Simulation summary

With DFT-LDA, we obtain for the (001) surface of Mg8In3 (space group C2/m) (11.1 Å film) (remark: doubtful: it includes the strain energy of another functional's geometry) a surface energy γ of 0.87 J m-2.

Calculations on Ca1 Ni1 Ru1 Si2 (space group I-4m2, no. 119) with MACE-MPA-0 (machine-learned potential) yield a volume per atom of 16.3 A^3/atom.

With GGA-PBEsol, we obtain for Na substituting for Pb (next to 6 Se) in Pb5Se2Te3 (space group C2/m) (1 in 15) a calculated largest spacing between adjacent energy levels near the Fermi level of 0.660 eV and a calculated HOMO-LUMO gap of 0.000 eV.

With r²SCAN, we obtain for the (11-20) surface of La4InGa3 (space group R-3m) (8.0 Å film) (remark: doubtful: the cell's symmetry or starting geometry may have kept it from a lower structure) a DOS near E<sub>F</sub> (about ±0.2 eV) of 1.119 states/eV per atom.

Calculations on Ge at the In position (Ge<sub>In</sub>) in gadolinium indate (GdInO<sub>3</sub>) (space group P6<sub>3</sub>cm, no. 185) (1 out of 6) with r²SCAN (remark: doubtful) yield a net μ<sub>spin</sub> per cell of 41.94 Bohr magnetons and a largest atomic spin magnetic moment of 6.749 Bohr magnetons.

With GGA-PBEsol, we obtain for Bi at the Ta position (Bi<sub>Ta</sub>) in Sn4 Ta1 Ti1 (space group I4/mcm, no. 140) (1 out of 4) a ΔE<sub>sub</sub> of 1.14 eV.

With PET-OMAD-S (machine-learned potential), we obtain for Ge2 La1 Pt2 Sc1 (space group P-3m1, no. 164) a lowest Γ-point phonon frequency excluding acoustic modes (imaginary reported as negative) of 32.64 cm^-1.

Calculations on a 2D slab of Nb1 Se6 Zr2 with rev-vdW-DF2 (remark: doubtful) yield a DOS near E<sub>F</sub> (about ±0.4 eV) of 0.456 states/eV per atom.

Calculations on a neutral Mo vacancy in TaMo2SnS8 (space group P-6m2) (36-atom cell) with r²SCAN+rVV10 yield a DOS near E<sub>F</sub> (about ±0.4 eV) of 0.243 states/eV per atom.

With GGA-PBEsol, we obtain for a sheet of LiCrBr4 an electron affinity (EA) of 5.22 eV.

With DFT-LDA, we obtain for the Mg1 Zr3 (001) surface (space group Pmmn, no. 59) (11.0 Å slab) a work function Φ of 3.84 eV.

Calculations on Cs2Ag4BrCl5 (space group Amm2) with SevenNet-l3i5 (machine-learned potential) yield a formation enthalpy of -1.00 eV atom⁻¹.

With GGA-PBEsol, we obtain for Ag at the In position (Ag<sub>In</sub>) in Au1 Cu3 In1 (space group C2/c, no. 15) (1 out of 6) a DOS near E<sub>F</sub> (about ±0.4 eV) of 0.291 states/eV per atom.

With BEEF-vdW, we obtain for Pb2 S7 Se1 Sn4 Zn2 (space group P1, no. 1) (remark: doubtful: it includes the strain energy of another functional's geometry) a formation enthalpy of -0.55 eV atom⁻¹.

With MS-PBEl, we obtain for As1 Cs1 Ni1 (space group P-1, no. 2) a DOS near E<sub>F</sub> (about ±0.4 eV) of 0.567 states/eV per atom.

Calculations on Y2Al3Si2 (space group C2/m) with GGA-PBEsol yield a calculated band gap of 0.00 eV.

With HISS, we obtain for the Mo1 Nb1 (110) surface (space group Fd-3m, no. 227) (9.0 Å slab) a work function Φ of 4.57 eV.

Calculations on a neutral Al antisite on the La site (Al<sub>La</sub>) in Ag3 Al4 Ga1 La2 (space group P-4m2, no. 115) (vs. pure elements, 30 atoms/cell) with r²SCAN+SOC (remark: doubtful: it includes the strain energy of another functional's geometry) yield an E<sub>f</sub> of 3.76 eV.

Calculations on Cr2 F8 Mn1 Zn1 (space group C2/m, no. 12) with r²SCAN+rVV10 (remark: not the ground state) yield a net spin moment of 1.08 μB/atom.

With r²SCAN, we obtain for a (110) surface slab of Co1 Ru2 Sc3 (parent-cubic {110} orientation, thickness of about 9 Å, with replacement of the outermost cobalt by rhodium) a DOS near E<sub>F</sub> (about ±0.2 eV) of 0.825 states/eV per atom.

Calculations on Ag2 Cu1 Fr3 Sb2 (space group C2/m, no. 12) with DD-r²SCANH yield a calculated band gap of 2.10 eV.

Calculations on the Ce1 Se3 Yb1 (100) surface (space group Cmcm, no. 63) (6.0 Å slab) with GGA-PBEsol yield a mean nearest-neighbour distance of 2.806 Å, a vertical distance between the film's topmost and bottommost nuclei of 6.335 Å and a closest atom–atom distance of 2.667 Å.

Calculations on a neutral Te vacancy in SnCr2Te4 (space group I41/amd) (28-atom cell) with r²SCAN+rVV10 (remark: doubtful: the moment doesn't fit the electron count, so bands are partly filled on this k-mesh) yield a net μ<sub>spin</sub> per cell of 27.22 Bohr magnetons and a largest atomic spin magnetic moment of 3.782 Bohr magnetons.

Calculations on the Cu1 Te3 Ti1 Tl1 (010) surface (space group P2<sub>1</sub>/m, no. 11) (3.9 Å slab) with r²SCAN+SOC yield a calculated band gap of 1.06 eV.